DFT results

compound; system; method; remark; result
InGaZnO4 quenched into the amorphous state at 270 K ps⁻¹; "Ga atom (neighbours O at 1.80, 1.81, 1.87 and 1.88 Å; nearest metal Zn at 2.91 Å; 2.34 Å from the defect) at interstitial H (charge +1; as a hydroxyl; nearest metals Ga at 2.3 Å, Ga at 2.7 Å, Zn at 2.7 Å, In at 2.8 Å and Zn at 3.0 Å)"; DFT (r2SCAN); "such values missed their lab check; a learned potential made the glass"; "quadrupole interaction constant C_Q of the ⁷¹Ga nucleus -10.4 MHz; quadrupolar asymmetry 0.51"
amorphous Ga2O3; "Ga atom (bonded to 4 O; 3.61 Å from the defect) at interstitial H (charge +1; as a hydroxyl; nearest metals Ga at 2.4 Å, Ga at 2.5 Å, Ga at 2.5 Å, Ga at 2.7 Å and Ga at 2.8 Å)"; LAK on r2SCAN geometries; "such values missed their lab check; a learned potential made the glass"; quadrupole interaction constant C_Q of the ⁷¹Ga nucleus -28.5 MHz